DFT results

Q: What does PBE+D3(BJ) give for Au2AgIn2 (P3m1)?
A: The volume per atom is 20.2 Å3/atom.